First-principles data

Li3CuCl4 in R3m by DFT (r2SCAN) → E_form -1.7 eV per atom
ordered Cd0.6Zn0.4Se in Cm by DFT (r2SCAN) → E_form -0.8 eV per atom
Hg4Po3Te in Pm-3m by SCAN (remark: doubtful: it includes the strain energy of another functional's geometry) → E_form 0.0 eV per atom
LiGaSeS in I212121 by hybrid DFT (HSE06) → E_form -1.1 eV per atom
Sr6GeO8 in Fm-3m by r2SCAN+D3(BJ)-ATM → E_form -2.8 eV per atom
ScNi4Au in F-43m by r2SCAN+rVV10 → E_form -0.4 eV per atom
RbMo3Se3 in P6_3/m by DFT (LDA) (remark: doubtful: it includes the strain energy of another functional's geometry) → E_form -0.7 eV per atom
G-phase Ti6Co7Al16 by DFT (r2SCAN) → E_form -0.5 eV per atom
MoSeTe in Imm2, sheet, 1 layer by rVV10 → E_form -0.3 eV per atom
Sc2ZrNiCu2Al3 in Amm2 by hybrid DFT (HSE06) → E_form -0.6 eV per atom
Cs2AlH4F in P4/mmm by DFT (PBEsol) → E_form -0.9 eV per atom
Zr4V8W4C5N3 in Fmm2 by OFR2 (remark: doubtful: it includes the strain energy of another functional's geometry) → E_form -0.6 eV per atom
NbSn2PtS8 in P2/m by r2SCAN+D3(BJ)+SOC → E_form -0.7 eV per atom
WRu2 in I41/amd by hybrid DFT (HSE06) (remark: doubtful: it includes the strain energy of another functional's geometry) → E_form 0.0 eV per atom
La3Ag2Zn in P4/mmm by vdW-DF2 (remark: doubtful: it includes the strain energy of another functional's geometry) → E_form -0.4 eV per atom
Pu2ZnPd3 in R-3m by DFT (PBEsol) → E_form -0.7 eV per atom